interstitial H in a non-crystalline In-Ga-Zn mixed oxide (In:Ga:Zn = 1:1:4 by moles of metal), 156-atom sample no. 4, Fermi level at the conduction band minimum, against ½H2 by DD-PBE0 (remark: a learned potential made the glass; the activation energy is too high, to judge by measurements) => lowest formation energy plus long-range migration barrier (charge +1) 0.62 eV